When CAN-type SiO2 at 355 K and 3 bar is calculated with PBE-D3(BJ), the framework energy above the quartz analogue is 10.4 kJ/mol per T.